Task: estimate the DD-PBE0 on HSE06 geometries result for a Si dopant on a Hf site neighboring a F dopant on an O site in ferroelectric orthorhombic hafnium oxide (charge 0, spin 1/2, on the O site with 3 Hf at a mean 2.10 Å, about C1 symmetry, nucleus: Hf with 7 O at 2.02 to 2.26 Å, 3.39 Å from the atom with the most spin) (remark: this charge is never the stable one; the electron may be partly the host's own; the isotropic part lacks core polarization).
Answer: ¹⁷⁷Hf Fermi contact hyperfine interaction 15.7 MHz and ¹⁷⁷Hf anisotropic hyperfine parameter b (A∥ = a + 2b) 1.03 MHz